Calculated properties

amorphous In-Zn oxide (In:Zn = 1:2), O atom (bonded to 4 Zn; 2.88 Å from the defect) at interstitial H (charge -1; as a hydroxyl; nearest metals Zn at 2.7 Å, In at 2.7 Å, Zn at 2.8 Å, Zn at 3.1 Å and Zn at 3.1 Å); LAK on r²SCAN geometries (remark: such values missed their lab check; a learned potential made the glass; it may ionize in a larger cell; metals trap two of the electrons, and in HSE06 such forms are almost never as stable as charge +1; includes a lasting rearrangement of the glass); C_Q(¹⁷O): -3.57 MHz